We ran r2SCAN meta-GGA on V4NiAuC2 (space group P-6m2) and found that its states at the Fermi level is 0.61 per eV per atom.